Calculated properties

Formula & Space group & System & Functional & Result \\
\hline
monoclinic As2BiPSb2Sc6 & C2/m, #12 & - & r2SCAN meta-GGA & DOS within ~0.4 eV of EF 0.195 states/eV per atom; mixing energy relative to Sc6As3Sb2Bi and Sc6P3Sb2Bi in the C2/m structure 0.938 meV/atom \\
C11b molybdenum digermanide & - & point defect La_Mo, 1 in 9 & DFT (PBEsol) & DOS within ~0.4 eV of EF 0.339 states/eV per atom \\
La2Rh2Au & Cmmm & neutral Au vacancy, 25-atom cell & HSE06 hybrid DFT & DOS within ~0.4 eV of EF 0.465 states/eV per atom \\
orthorhombic AuBa2Zn3 & Fmmm, #69 & point defect Ga_Au, 1 in 4 & DFT (PBEsol) & DOS within ~0.4 eV of EF 0.681 states/eV per atom \\